- Co$_3$Mn$_3$Sn$_2$ in P$\bar{4}$m2, no. 115, -2.4% equibiaxial strain in (001): RPBE D(E) averaged from about 0.2 eV below to about 0.2 eV above E$_F$ 1.132 states/eV per atom, degree of spin polarisation around E$_F$ -39.80 %, highest spin magnetic moment among all atomic sites 2.862 Bohr magnetons
- InLi$_2$Ni in F$\bar{4}$3m, no. 216, +1.2% equibiaxial strain in (111): r2SCAN D(E) averaged from about 0.2 eV below to about 0.2 eV above E$_F$ 0.446 states/eV per atom, mean Fermi velocity ⟨v$_F$⟩ 7.082 10⁵ m/s